First-principles data

At the HSE06 level, a Li dopant on a Cu site in Ba3Au4Cu2 [C2/m, #12] (1/6 substitution) shows a substitution energy of -0.22 eV. According to r2SCAN, a Ni dopant on an Ag site in CaAgZnSi2 [I-4m2, #119] (1/5 substitution) has a substitution energy of -0.89 eV. At the r2SCAN+rVV10 level, a Si dopant on a C site in Ti3TaC [C2/m, #12] (1/6 substitution) shows a substitution energy of 2.88 eV. According to WC, a Lu dopant on a Nb site in NbTe4 [C2/c, #15] (1/6 substitution) (remark: doubtful: it includes the strain energy of another functional's geometry) has a substitution energy of -1.63 eV. According to r2SCAN, a Br dopant on a Se site (site 1 of 4) in TiZr2TaSe8 [C2/m, #12] (1/16 substitution) (remark: doubtful: it includes the strain energy of another functional's geometry) has a substitution energy of -0.34 eV. At the HSE06 level, Hf substituting for Ca in CaY3 [P63/mmc] (1 in 6) (remark: doubtful: it includes the strain energy of another functional's geometry) shows a substitution energy of -0.38 eV. According to PBEsol, a Pb dopant on a Bi site in Sc4BiS2 [P21/m, #11] (1/4 substitution) has a substitution energy of 0.53 eV. According to BEEF-vdW, an Y dopant on a Sr site (12-fold site) in Sr6ZnIn [C2/m, #12] (1/24 substitution) (remark: doubtful: it includes the strain energy of another functional's geometry) has a substitution energy of 0.92 eV. According to PBEsol, In substituting for Hf (15-fold site) in Hf5Si3 [P63/mcm] (1 in 20) has a substitution energy of 2.03 eV. According to SevenNet-l3i5 (machine-learned potential), a Re dopant on a Ta site in Ta2O5 [Cmmm, #65] (1/8 substitution) has a substitution energy of 5.44 eV. According to r2SCAN, a Nb dopant on a vanadium site (site 1 of 3) in V5Mo [P-3m1, #164] (1/30 substitution) has a substitution energy of 0.31 eV. According to HSE06, an Al dopant on a Zn site (12-fold site) in Sc2Cu2Zn3 [C2/m, #12] (1/12 substitution) has a substitution energy of -0.26 eV. At the PBEsol level, a N dopant on an O site (site 3 of 4) in SrLaTi2O6 [Pmn21, #31] (1/24 substitution) shows a substitution energy of 2.87 eV. According to LDA, a Cd dopant on an In site (next to 2 As and 2 P) in In2Ga4P3As3 [P1, #1] (1/4 substitution) (remark: doubtful: it includes the strain energy of another functional's geometry) has a substitution energy of 0.68 eV. According to r2SCAN, Se substituting for P (site 2 of 3) in CuSi2P3 [Cc] (1 in 18) has a substitution energy of 1.07 eV. At the HSE06 level, a Hf dopant on a Sr site (site 1 of 2) in BaSr2Cu [R3m, #160] (1/14 substitution) shows a substitution energy of 2.02 eV. At the r2SCAN+rVV10 level, a Ta dopant on an Al site in CuAlTe2 [I-42d, #122] (1/8 substitution) shows a substitution energy of 2.53 eV. At the PBEsol level, an As dopant on a Sn site (site 1 of 4) in Sn2Ge3 [Cm, #8] (1/12 substitution) shows a substitution energy of 0.46 eV. According to HSE06, a Cd dopant on an Ag site (2-fold site) in AgSbS2 [P-1, #2] (1/8 substitution) (remark: doubtful: it includes the strain energy of another functional's geometry) has a substitution energy of 0.70 eV. At the r2SCAN+SOC level, a Zn dopant on a Cd site in CdHg3Se4 [I-42m, #121] (1/4 substitution) (remark: doubtful: it includes the strain energy of another functional's geometry) shows a substitution energy of -0.08 eV. At the PBEsol level, Nb substituting for Hf in Hf4Ru7Ge6 [Im-3m] (1 in 8) shows a substitution energy of 1.26 eV. According to LDA, an Ir dopant on a Si site in CdI2-type SiS2 (1/9 substitution) (remark: doubtful: it includes the strain energy of another functional's geometry) has a substitution energy of 0.42 eV. According to BEEF-vdW, a Cd dopant on a Sb site in paraelectric SbSI (1/8 substitution) (remark: doubtful: it includes the strain energy of another functional's geometry) has a substitution energy of 0.73 eV. At the r2SCAN-L level, Pd substituting for Cu in RuIrCuAl [P4mm] (1 in 8) (remark: doubtful: it includes the strain energy of another functional's geometry) shows a substitution energy of -0.32 eV. According to rev-vdW-DF2, an Al dopant on a Mg site (14-fold site) in BaMg6Sn2 [P4/mmm, #123] (1/24 substitution) (remark: doubtful: it includes the strain energy of another functional's geometry) has a substitution energy of 0.29 eV. At the r2SCAN level, a Pt dopant on a Mg site in layered hexagonal MgMoN2 (1/8 substitution) shows a substitution energy of 6.67 eV. At the r2SCAN+SOC level, a Cu dopant on an Ag site in Ag2HgGeSe3Te [Cm, #8] (1/8 substitution) (remark: doubtful: it includes the strain energy of another functional's geometry) shows a substitution energy of -0.11 eV. According to AM05, P substituting for S in TiS2 [I41/amd] (1 in 32) (remark: doubtful: it includes the strain energy of another functional's geometry) has a substitution energy of 2.20 eV. According to r2SCAN, Au substituting for Zn in Rh2NiZn4 [I4/mmm] (1 in 16) has a substitution energy of 1.11 eV. At the HSE06 level, a Ge dopant on a C site in CsPbCO3F [P-6m2, #187] (1/6 substitution) (remark: doubtful: the cell's symmetry or starting geometry may have kept it from a lower structure) shows a substitution energy of 2.04 eV. According to r2SCAN+rVV10, Ta substituting for Mo (8-fold site) in V4Mo3Co [P4/mmm] (1 in 12) (remark: doubtful: it includes the strain energy of another functional's geometry) has a substitution energy of 0.28 eV. According to r2SCAN+SOC, a Tl dopant on an In site in InGa2AlP4 [P3m1, #156] (1/4 substitution) has a substitution energy of 1.14 eV.